Computed values

monoclinic HfO2, C interstitial defect (C_i), total spin moment of 0 μB in the +4 charge state and 1 μB in the +3 charge state, with a metastable structure in the +4 charge state by DD-r2SCAN (remark: one charge is never the lowest (negative U); the host also self-traps holes; such values missed their lab check) → Eem for hole capture at q = +3 (vertical, if radiative) 0.53 eV, E_abs for hole photoemission to the valence band from q = +4 (vertical) 4.99 eV
the reaction Mo(NH3)Cl* → MoCl* + NH3* on Mo/N-terminated β-Mo2N(001) by RPBE//rev-vdW-DF2 (remark: this method puts whole depositions too far uphill; the program warned about an electronic state) → reaction energy with each species adsorbed separately -0.19 eV
a (100) superlattice of rutile TiO2 and ZrO2, 1 and 3 cation planes in turn, stress-free, space group P2, the ideal rutile cell's axes by PBEsol on r2SCAN+rVV10 geometries (remark: not checked against measurements) → average Born effective charge of Ti along the a axis 5.06 e, mean Born effective charge Z*bb of Ti 5.47 e, mean Z*cc(Ti) 5.32 e, average Born effective charge of Zr along the a axis 5.85 e, mean Born effective charge Z*bb of Zr 5.72 e, mean Z*cc(Zr) 6.50 e
coherent rutile TiO2/SiO2 multilayer with periodic (110) stacking, 3 and 1 cation planes in turn, stress-free, space group Pmma by r2SCAN+rVV10 (remark: not checked against measurements; functionals give different space groups) → effective coordination number (ECN) of silicon 5.4, largest silicon shift from the ideal position 0.18 angstrom, largest oxygen shift from the ideal position 0.16 angstrom
B27-TiB by RPBE//rev-vdW-DF2 (remark: not checked against measurements) → ΔHf -0.8 eV per atom [lab value: formation enthalpy = -160.2 kJ/mol (orthorhombic, 298 K)]
MoOBr3* on Si-terminated Mo3Si(110) by rev-vdW-DF2 (remark: some starts fell apart, so it may be short-lived) → minimum adsorbate–surface Mo–Si distance 2.47 angstrom, shortest Mo(adsorbate)–Mo(surface) bond length 2.65 angstrom, minimum adsorbate–surface Br–Si distance 2.58 angstrom, minimum adsorbate–surface Br–Mo distance 2.73 angstrom, minimum adsorbate–surface O–Si distance 1.73 angstrom, minimum adsorbate–surface O–Mo distance 2.16 angstrom
gas-phase ion-pair formation e⁻ + Ru(CO)(NH3) → Ru(NH3)⁻ (as loosely held pieces) + CO⁺ + e⁻ by CCSD(T)//ωB97X-D3(BJ) (remark: not checked against measurements) → reaction threshold energy from thermochemistry at 0 K 15.95 eV
aqueous half-reaction [PtCl2(OH)2(H2O)2] + 2 H⁺ + 2 e⁻ ⇌ [PtCl2(H2O)2] + 2 H2O by PBE0-D3(BJ)/SMD//B3LYP-D4 with 12 explicit outer waters (remark: the method's mean absolute error on like measurements is 0.19 V) → standard redox potential (vs. SHE) 1.12 V
the reaction CH2C(CH2)NC(CH3)NCCH2* → CH3C(N)NC(CH2)CH2* + CH2C* on Ni-terminated δ-Ni2Si(100) (axes b < a < c) by harmonic transition-state theory on RPBE//rev-vdW-DF2 → log10 of the forward rate constant in s⁻¹ at 200 °C 1.2, log10 of the forward rate constant in s⁻¹ at 300 °C 3.4, log10 of the forward rate constant in s⁻¹ at 400 °C 5.0, log10 kb (s⁻¹ per site, unit coverages) at 300 °C 0.2
TaN [P-62m, No. 189], Cl interstitial migration, in its stable configuration Cl displaces N and occupies its site, at the highest-energy transition state for 3D diffusion, Cl coordinated by 4 Ta and 6 N, host N off its regular sites by r2SCAN → Cl Bader charge -0.66 e, V_Bader(Cl) 12.0 Å3
monoanion [Ce(C2O4)2(H2O)4]⁻ in water solution, dodecahedral, doublet, ligand bound by 4 carboxyl O; ligand, in any protonation state: oxalate by ωB97M-V/SMD//B3LYP-D4 with 12 explicit outer waters → total charge on the outer waters from IAO population analysis -0.17 e
gas-phase reaction GeH3(NCO) → GeH2 + HNCO by CCSD(T)//PBE0-D3(BJ) (remark: not checked against measurements) → single-step enthalpy barrier at 298 K 250.9 kJ mol⁻¹
vacancy-compensated Fe-doped Pca2₁ ZrO2, Fe on 18.8% of cation sites and vacancies on 4.69% of O sites, zero stress, one Zr26Fe6O61 SQS supercell, coherent switching, oxygen moving across the cation planes, Pbcm pathway by HSE06 on r2SCAN+rVV10 geometries → computed energy band gap (at the transition state) 3.3 eV
wz-AlN:Sc (33.3 at.% of cations) with Sc in unbroken [0001] columns, σ = 0, Al32Sc16N48 supercell, monodomain by r2SCAN → C11 314 GPa, C12 147 GPa, C13 129 GPa, C33 230 GPa, C44 103 GPa
vitreous MgSiO3, one H2 molecule, transition state at the bottleneck of one cell, in a ring of 1 Mg, 4 Si and 5 O atoms, centered 1.74 Å from the nearest atom of the unperturbed glass, shortest contact H–O 2.10 Å by r2SCAN+rVV10 (remark: a learned potential made the glass) → highest harmonic vibrational wavenumber of the guest in the rigid glass 4450 cm^-1, guest harm. vib. freq. (2nd highest, glass fixed) 1020 cm^-1, 3rd largest harmonic wavenumber of the guest species with the host immobilized 770 cm^-1, ω_harm of the guest (4th highest mode, fixed host) 680 cm^-1, ω_harm of the guest (5th highest mode, fixed host) 550 cm^-1
gaseous ZnH(hmds)⁻, doublet, anion of: (bis(trimethylsilyl)amido)hydridozinc by ωB97X-D3(BJ) (remark: the ion is at best metastable) → r(Zn-H) (center to ligand) 1.637 angstrom, Zn–N distance 2.001 angstrom, θ_H-Zn-N 120 °